First-principles data

## Zr2VIn3 (R-3m)
PET-OMat-S (machine-learned potential) results
bulk modulus: 84 GPa

## Hg3ZnTe4 (I-42m)
DFT (LDA) results
bulk modulus: 48 GPa